Simulation summary

Li3LaSb2 [P-3m1]; DFT-HSE06; wavenumber of the lowest-lying optical phonon at the Brillouin zone centre (negative if imaginary) 87.09 cm-1
CsNaLiSb [R3m, no. 160]; DFT-PBEsol; wavenumber of the lowest-lying optical phonon at the Brillouin zone centre (negative if imaginary) 46.46 cm-1
SrAg6F8 [R-3, no. 148], +1.5% uniaxial deformation along [1-100]; DFT-r2SCAN; wavenumber of the lowest-lying optical phonon at the Brillouin zone centre (negative if imaginary) 29.19 cm-1
TiSiO4 [Cmmm, no. 65], under 10 GPa pressure; DFT-PBEsol; wavenumber of the lowest-lying optical phonon at the Brillouin zone centre (negative if imaginary) 135.7 cm-1; isotropic average of the lattice thermal conductivity tensor at 300 K 34.61 W/mK; direction-averaged lattice contribution to the thermal conductivity at 300 K with every element isotopically pure 35.00 W/mK
CsZnP [P-6m2, no. 187]; MACE-MPA-0+D3(BJ) (machine-learned potential); wavenumber of the lowest-lying optical phonon at the Brillouin zone centre (negative if imaginary) 69.40 cm-1
CaMgAgY [F-43m, no. 216]; PET-OMat-S (machine-learned potential); wavenumber of the lowest-lying optical phonon at the Brillouin zone centre (negative if imaginary) 69.58 cm-1
CdHgZn2S4 [P-42m], +1.8% shear strain between [110] and [001]; PET-OMAD-S (machine-learned potential); wavenumber of the lowest-lying optical phonon at the Brillouin zone centre (negative if imaginary) 41.69 cm-1
GeSi5C5Sn [P3m1], at 10 GPa; PET-MAD-S 1.6 (machine-learned potential); wavenumber of the lowest-lying optical phonon at the Brillouin zone centre (negative if imaginary) 76.68 cm-1